Calculations on the (100) surface plane of tetragonal In₂GaAlTe₄ (I-42m, tetragonal) (8.3 Å thick film) with DFT (r2SCAN) yield a theoretical VBM–CBM gap of 0.6 eV.
With DFT (r2SCAN), we obtain for a Ge dopant on an Au site in cubic Au₃Cu (Pm-3m, cubic) (1-in-24 replacement) an energy of substitution of 0.6 eV.
With WC, we obtain for the neutral Ga vacancy (site 2 of 2) in trigonal InGa₂Al₃P₆ (P3m1, trigonal) (48-atom simulation cell, with respect to the elemental phases) (remark: doubtful: it includes the strain energy of another functional's geometry) an energy of formation of 4.2 eV.
Calculations on the (101) surface plane of tetragonal CaRhAsF (P4/nmm, tetragonal) (10.8 Å thick film) with r²SCAN+D3(BJ) yield a surface formation energy of 1.1 J m-2.
Calculations on AuIn2Sn2Sb (R-3m) with DFT (PBEsol) yield an electronic density of states near the Fermi level (within about 0.2 eV) of 0.398 states/eV per atom.
With hybrid DFT (HSE06), we obtain for a neutral Rh antisite on the Mo site in orthorhombic WMoRh₂ (Pmm2, orthorhombic) (32-atom simulation cell, with respect to the elemental phases) (remark: doubtful: it includes the strain energy of another functional's geometry) an energy of formation of -0.6 eV.
With r²SCAN+D3(BJ)-ATM, we obtain for a Si dopant on a Ge site in hexagonal Ca₂Cu₃Ge (P6₃/mmc, hexagonal) (1-in-6 replacement) an electronic density of states near the Fermi level (within about 0.4 eV) of 0.390 states/eV per atom.
Calculations on a (110) surface slab of MgScGa (thickness ~9 Å, Lu replacing the outermost Sc atoms) with DFT (PBEsol) yield a conduction band minimum below the vacuum level of 3.3 eV.